Simulation summary

[DFT (r2SCAN)] peroxy linkage formed by self-trapped holes (charge state +2) in an amorphous oxide of In and Ga in the atomic ratio 1:2, on atoms within a few Å of an O site at the top of the valence band, originally bonded to Ga at 1.95 Å, In at 2.14 Å, In at 2.23 Å (remark: a learned potential made the glass; not checked against measurements, and a related check on crystals missed; a single hole may be bound too weakly; one site in one model): effective correlation energy U = -0.08 eV
[transition-state theory on optB88-vdW//r2SCAN+rVV10] amorphous SiO2 with a methylated surface, used as a model of SiOCH, having 2.8 Si-CH3 and 1.4 OH per square nanometer, reaction Si(OH)(OtBu)3 → C12H27O4Si* + H* (by O-H scission, opening one of the surface's Si-O bonds; Si(OH)(OtBu)3 = tris(tert-butoxy)(hydroxy)silane), 1.45 nm² cell, gas at 10 Pa (remark: r2SCAN+rVV10 missed its lab check on sticking probabilities; a lower path may exist; one patch of a glass that a learned potential made; the slab may have a lower form; with estimated vibrations): lg(k/s⁻¹) for the reaction starting from the adsorbed state, 250 °C = -2.0
[RPBE//rev-vdW-DF2] loss of one H atom from adsorbed HCO to the surface, forming CO* and H*, on Si-terminated WSi2(112) in the tetragonal phase (remark: not checked against measurements): ΔE_rxn (species adsorbed separately) = -0.09 eV
[PBE0-D3(BJ)/SMD//B3LYP-D4] aqueous-phase scission of the silicon–germanium bond in SiH2(OH)-Ge(SiH3)3 (a molecular model for SiGe) by HF, 3 further explicit waters, etchant at 1 mol/L, associative path (remark: this method missed its lab check; in ωB97M-V/SMD it lies below a neighboring minimum, so is no barrier from that side; the vibrations don't confirm a saddle): Gibbs energy at 25 °C of the second transition state, where the silicon–germanium bond breaks, referenced to infinitely separated reactants = 45.8 kJ mol⁻¹
[harmonic transition-state theory on RPBE//rev-vdW-DF2] decomposition of *CCCC to *CCC and *C over PtSi(011) with Si termination (axis convention b < a < c) (remark: the surface itself rearranges): lg(k_fwd/s⁻¹) at 200 °C = -19.6, lg(k_fwd/s⁻¹) at 300 °C = -14.0, lg(k_fwd/s⁻¹) at 400 °C = -10.0, log10 of the backward rate constant in site⁻¹ s⁻¹ at 300 °C and unit coverages = 6.4
[ωB97M(2)//PBE0-D3(BJ)] the gas-phase reaction Se(OiPr)2 → SeH(OiPr) + Me2CO (remark: not checked against measurements): one-step enthalpic barrier at 298 K = 228.3 kJ mol⁻¹
[DFT (PBEsol)] Ruddlesden-Popper phase Sr2HfO4, (001) film at +2% biaxial strain, space group P42/ncm, the ideal Ruddlesden-Popper cell's axes a ≤ b (remark: not checked against measurements): a-axis length = 4.193 Å, b = 4.193 Å, c = 12.258 Å, V per formula unit = 107.76 Å³, mean angle subtended at a shared anion by adjacent octahedral cations = 170.2 degrees
[ωB97M-V/SMD//B3LYP-D4 with no outer waters] [NbO(C2O4)(OH)2(H2O)]⁻(aq), distorted octahedral, singlet, ligand bound by 2 carboxyl O; ligand, in any protonation state: oxalate: lowest Nb–O(carboxyl) Wiberg bond index = 0.42, largest niobium–carboxyl oxygen Wiberg bond order = 0.43, Wiberg bond index (WBI) of the Nb–oxo bond = 1.84, smallest WBI between Nb and coordinated OH⁻ = 0.83, max Wiberg BO for Nb–hydroxo bonds = 0.84, niobium–water Wiberg bond order (WBO) = 0.16
[RPBE ΔSCF on r2SCAN+rVV10 geometries] pristine RuAl (110) facet, Cl atom (in Cl3W; bonded to W, and to Ru of the surface) of reacted WCl5 (split into Cl3W (on Al and Ru) and 2 × Cl (on Al and Ru)), coverage 1.00 per nm² (remark: its lab check passed, but had no case like this; other products may be lower): Cl 2p3/2 core-level binding energy relative to EF (calibrated against one experimental peak) = 198.73 eV
[r2SCAN on r2SCAN+rVV10 geometries] free-standing (100) slab of tetragonal (P42/nmc) ZrO2 with 8 cation layers, indexed on a 3.6 × 3.6 × 5.2 Å cell, with 4 H2O taken up on each face per 37 Å² cell (remark: not checked against measurements): energy with respect to the bulk monoclinic (P21/c) phase and isolated H2O at 0 K = -65.1 meV per cation, parent-crystal ΔE vs. bulk monoclinic (P21/c) = 79.8 meV per cation
[B3LYP-D4/C-PCM] the first transition state in the aqueous cleavage of the Hf-N bond of Hf(OH)3-NHHf(OH)3 (a cluster model of the oxidised surface of a nitride of Hf) by HCl, 3 further explicit waters, etchant at 1 mol/L, its parts already together, a path on which the metal first binds the new group; at this point: Hf-Cl forms: Hf–N_LG distance (LG: leaving group) = 2.226 Å, unsigned wavenumber of the imaginary mode = 34 cm⁻¹, Hf···Cl distance for the bond being formed = 3.294 Å, ∠(incoming group···central atom–leaving group) = 115 degrees
[RPBE//rev-vdW-DF2] an adlayer of NH2 on Rh(111), 1.01 nm² cell (remark: the surface itself rearranges; at best metastable in rev-vdW-DF2; a forced packing, past saturation; lies above a mixture of thinner and denser layers in rev-vdW-DF2): ΔEf per adsorbate at 13.9 nm^-2 vs. NH3(g) and H2(g), mean = 1.12 eV
[ωB97M-V/SMD//B3LYP-D4] the aqueous cleavage of the In-P bond of InCl2(H2O)-PH2 (a cluster model of InP) by OH⁻, 3 further explicit waters, etchant at 1 mol/L, hydrolysis (remark: this method missed its lab check; includes the metal's uptake of water; the metal may hold too few waters): relative electronic energy of the pre-reactive complex (separated reactants set to zero) = -115.5 kJ mol⁻¹, electronic energy of the first transition state relative to the separated reactants (3 H transfers) = -6.1 kJ/mol, electronic energy of the intermediate relative to the separated reactants (with the bond whole and no new group other than water on the metal) = -73.0 kJ/mol, electronic energy of the second saddle point (In-P breaking) relative to the separated-reactant asymptote = -69.9 kJ mol⁻¹, Eel(product complex) − Eel(separated reactants) = -72.9 kJ mol⁻¹
[r2SCAN+rVV10] clean Si(001)-2×1, reaction In(CH3)3(g) → In(CH3)2* + CH3* (dissociative adsorption; the two halves go to the two atoms of one dimer) at whichever two nearby dimer atoms give the lowest path (bare Si and bare Si), 2.36 nm² cell: d_In–Si (newly formed bond, final state) = 2.59 Å, d_C–Si (newly formed bond, final state) = 1.89 Å
[r2SCAN-D4/SMD//B3LYP-D4 with no outer waters] aqueous conversion of [Pb(HO2)(H2O)4]⁺ (roughly square pyramidal, singlet, ligand bound by 1 O, protonated at O) to [Pb(HO2)(H2O)3]⁺ (seesaw, singlet, ligand bound by 1 O, protonated at O), balanced by liquid water; ligand, in any protonation state: peroxide (remark: not checked against measurements): standard-state Gibbs free energy change (25 °C) = -6.6 kJ mol⁻¹
[hybrid DFT (HSE06)] m-HfO2, F incorporated on the O sublattice, on the O site with 3 Hf neighbours at a mean 2.08 Å, net spin 1 μB at charge 0 and 0 μB at charge -1 (remark: from an extrapolated curve; such barriers missed their lab check, and real ones can be far lower): Marcus barrier for electron capture in charge state 0 = 0.14 eV